According to r²SCAN+rVV10, KSbP2Se6 (P2_1) has a shortest P–Se distance of 2.13 Å, a shortest Sb–Se distance of 2.67 Å and a shortest K–Se distance of 3.34 Å.
According to r²SCAN+rVV10, Ba2PtAs2 (C2/m) has a shortest Pt–As distance of 2.48 Å, a shortest Ba–As distance of 3.35 Å and a shortest Ba–Pt distance of 3.37 Å.
According to r2SCAN, Tl3Al2(PO4)3 (Pnma) has a shortest P–O distance of 1.52 Å, a shortest Al–O distance of 1.79 Å and a shortest Tl–O distance of 2.74 Å.
At the r2SCAN level, Ca3Pu2TaN6 (C2/m) shows a shortest Ta–N distance of 2.16 Å, a shortest Pu–N distance of 2.37 Å and a shortest Ca–N distance of 2.44 Å.